formula & space group & functional & total magnetic moment per atom [μB per atom] \\
\hline
Sr2BN2(N3) & #166 & r²SCAN+rVV10 & 0.00 \\
NaUSn6 & #225 & DFT (PBE) & 0.00 \\
zinc-blende ScP & - & r²SCANh & 0.00 \\
KZnP & #187 & DFT (r2SCAN) & 0.00 \\